Calculated properties

Q: What does PBEsol give for Cu3Pt (R-3m)?
A: The calculated band gap is 0.00 eV.
Measurements on Cu3Pt (disordered fcc (A1), Fm-3m) find a band gap of 0 eV (metallic, no gap).

Task: estimate the PBEsol result for orthorhombic Cd3BeSeTe3 (Pmm2).
Answer: calculated band gap 0.91 eV